Calculations on Ca3Pd4Al4 (space group I-43m) with r²SCAN yield a cell volume per atom of 20.9 Å3/atom.

With r²SCAN, we obtain for Mn2 Ta1 Ti1 (space group P4/mmm) a bare conduction-electron plasma energy Ep of 5.48 eV, a first (lowest) plasmon energy of 16.62 eV, a solar absorptance of an opaque sample of 44 %, a luminous transmittance T_lum for a 10 nm thin film of 14 %, a width of the hyperbolic region of 0.00 eV and an average interband contribution to Im(ε) in the 800–2500 nm range of 18.

Calculations on Pt2CuAu (space group C2/m) with r²SCAN yield an elastic modulus c11 of 283 GPa, an elastic modulus c12 of 162 GPa, an elastic modulus c13 of 173 GPa, an elastic modulus c22 of 342 GPa, an elastic modulus c23 of 161 GPa and an elastic modulus c33 of 311 GPa.

Calculations on CaBi2IrO8 (space group Cmmm) with r²SCAN yield a bulk resistivity times mean free path along the axis where the product is largest of 189 ×10⁻¹⁶ Ω m².

With r2SCAN+U, we obtain for usovite-type Ba₂CaCoFe₂F₁₄ a hull distance of 0.0 meV per atom and a density ρ of 4.58 g/cc.

Calculations on Au4 Mg1 Y3 (space group R3̄m) with r²SCAN yield a 400–700 nm absorption cross section per volume of a sphere in water in the small-particle limit of 31 μm²/μm³ and a 700–1350 nm absorption cross section per volume of a sphere in water in the small-particle limit of 4.7 μm²/μm³.

With r2SCAN+rVV10, we obtain for CaScBi2 (space group R-3m) a CIE L* of 66, a CIELAB a* (+ red, − green) of 6, a CIELAB b* of 7 and a C* of 9.

With r²SCAN, we obtain for Au1 Ca1 Ga1 La1 (space group F4̄3m) a 400–700 nm absorption cross section per volume of a sphere in water in the small-particle limit of 28 μm²/μm³ and a 700–1350 nm absorption cross section per volume of a sphere in water in the small-particle limit of 6.8 μm²/μm³.

Calculations on Ce1 Rh1 Si1 (space group Pnma) with r²SCAN yield an effective hole mass along the crystallographic c axis of 2.7 m_e, a hole effective mass along the b axis of 3.6 m_e and a m*h,a of 3.9 m_e.

Calculations on V2Mn (space group Cmcm) with r²SCAN yield a DOS at EF of 0.51 per eV per atom.

With r²SCAN, we obtain for Pd8 Sb2 Ti1 (space group C2/m) a 400–700 nm absorption cross section per volume of a sphere in water in the small-particle limit of 13 μm²/μm³ and a 700–1350 nm absorption cross section per volume of a sphere in water in the small-particle limit of 4.0 μm²/μm³.

With r2SCAN+U, we obtain for Fe2ScSnO6 (space group P1) a ratio of bulk to shear moduli (K/G) of 2.46, a longitudinal sound velocity vL of 7.26 km s⁻¹, a S-wave velocity VS of 3.73 km s⁻¹, a mean sound velocity vm of 4.18 km s⁻¹, a Debye characteristic temperature of 554 K and a κph,min of 1.6 W/m·K.

Calculations on B6 C3 Nb1 Th2 (space group P6/mmm) with r²SCAN yield a 400–700 nm absorption cross section per volume of a sphere in water in the small-particle limit of 18 μm²/μm³ and a 700–1350 nm absorption cross section per volume of a sphere in water in the small-particle limit of 5.0 μm²/μm³.

With r2SCAN + SOC, we obtain for I1 Mn1 O6 Rb1 (space group P312) a magnetic anisotropy energy density of 0.086 MJ/m³ and a magnetic anisotropy energy (MAE) of 0.076 meV per magnetic atom.

Calculations on ordered Sr₀.₅Ca₀.₅B₆ (space group Fm3̄m) with r²SCAN yield a R at λ = 450 nm of 34 %, a R at λ = 550 nm of 31 %, a R at λ = 633 nm of 28 % and a R at λ = 650 nm of 28 %.

With r²SCAN, we obtain for K2 O9 Te4 (space group P2₁/c) an occupation n_3p per K atom of 6.0, a band center ε_3p − E_VBM of occupied K states of -11.64 eV, an occupation n_5s per Te atom of 1.4, a band center ε_5s − E_VBM of occupied Te states of -8.15 eV, an occupation n_5p per Te atom of 1.9 and a band center ε_5p − E_VBM of occupied Te states of -4.20 eV.